Computed values

In$_2$La$_5$Ba (P4/mmm, no. 123) | r²SCAN | shear modulus 19 GPa | tensile modulus 47 GPa